Calculated properties

tetragonal LiBaGaP2 (I-4m2)
functional: PBE+D3
remark: doubtful: it includes the strain energy of another functional's geometry
formation energy per atom: -0.89 eV atom⁻¹

tetragonal ordered Mg0.5Zn0.5Se (P-4m2)
functional: PET-MAD-S 1.6 (machine-learned potential)
cell volume per atom: 24.5 A^3/atom

α-Ga2O3 (R-3c)
functional: DFT (PBEsol)
lattice parameter a: 5.000 Å
lattice parameter c: 13.45 Å
observed: a = 4.982, c = 13.439 Å (corundum)

monoclinic Y2AlSc4N7 (C2/m)
functional: DFT (PBE)
remark: doubtful: the gap is so narrow that the bands may be inverted
hole effective mass (harmonic mean over directions): 0.384 mₑ

rhombohedral Mg2Sn2As3 (R3m), (11-20)-oriented surface, 8.1 Å slab
functional: DFT (PBEsol)
remark: doubtful: it includes the strain energy of another functional's geometry
surface energy σ: 0.50 J m⁻²

monoclinic Be2CdZnSe4 (Cm)
functional: PET-OMat-S (machine-learned potential)
modulus of rigidity (Hill average): 31.74 GPa
modulus of elasticity (Hill average): 80.85 GPa
highest phonon frequency at q = 0 for the cell used in the calculation: 501.7 cm⁻¹

L12 TiCo3 (Pm-3m), (111) surface, 6.1 Å film
functional: PET-OMat-S (machine-learned potential)
surface energy σ: 2.26 J m⁻²

orthorhombic CuSi2N3 (Cmc2_1), (110)-oriented surface, 14.2 Å slab
functional: DFT (r2SCAN)
ionization energy: 4.57 eV